DFT results

crystal	space group	system	functional	remark	result
yttrium gold silicide YAuSi	P63mc	(11-20) slab, 8.5 Å film	r2SCAN+D3(BJ)-ATM+SOC	doubtful	near-Fermi-level density of states (DOS, window half-width ≈ 0.2 eV) 0.296 states/eV per atom
RuNi6Cu intermetallic	P4/mmm	neutral antisite nickel on the ruthenium sublattice, 32-atom cell, from the pure elements	DFT-PBEsol	-	defect formation enthalpy ΔH_f -0.30 eV
niobium sulfide NbS	P-3m1	fluorine replacing sulfur, 1 in 18	r2SCAN+rVV10	-	near-Fermi-level density of states (DOS, window half-width ≈ 0.4 eV) 0.577 states/eV per atom
LaPdCuZn intermetallic	R3m	neutral antisite copper on the palladium sublattice, 32-atom cell	DFT-r2SCAN	-	near-Fermi-level density of states (DOS, window half-width ≈ 0.4 eV) 0.587 states/eV per atom
M'-type GdTaO4	-	tin replacing tantalum, 1 in 4	vdW-DF2	doubtful: it includes the strain energy of another functional's geometry	energy of substitution 7.45 eV
zirconium rhodium arsenide ZrRhAs	Pnma	-	DFT-HSE06	doubtful: it includes the strain energy of another functional's geometry	E_form -1.34 eV/atom
barium platinum arsenide Ba6PtAs2	C2/m	(010) slab, 4.6 Å film	DFT-HSE06	doubtful: it includes the strain energy of another functional's geometry	specific surface energy 0.42 J m-2
MoCoNi intermetallic	P3m1	(11-20) slab, 5.2 Å film	TM	-	net magnetic moment μ 0.53 μB per atom